Calculated properties

YAuGe in P63mc; r2SCAN; net magnetic moment μ 0.0 μB per atom